Computed values

compound; space group; case; theory; remark; surface energy σ [J m⁻²]
rhombohedral PdNi; R-3m, #166; (10-10) surface plane, 6.1 Å thick film; PW91; doubtful: it includes the strain energy of another functional's geometry; 1.78
FeSi-type ZrSb; -; (001) surface plane, 5.6 Å thick film; r2SCAN meta-GGA; doubtful: it includes the strain energy of another functional's geometry; 0.45
TiTaMo2; Imm2; (010) surface, 4.4 Å film; EAM (force field); -; 1.93
cubic GeNiSi; F-43m, #216; (110) surface plane, 9.8 Å thick film; DFT-LDA; doubtful: it includes the strain energy of another functional's geometry; 1.27
B1 BaO; -; (110) surface plane, 7.9 Å thick film; SevenNet-l3i5 (machine-learned potential); -; 0.59
NiAs-type NiBi; -; (11-20) surface plane, 8.2 Å thick film; MACE-MPA-0 (machine-learned potential); -; 0.80
rhombohedral LiGaSe2; R3m, #160; (11-20) surface plane, 4.1 Å thick film; MS2; doubtful: it includes the strain energy of another functional's geometry; 0.23
geikielite (MgTiO3); R-3; (0001) surface, 13.9 Å film; r2SCAN+rVV10; -; 1.40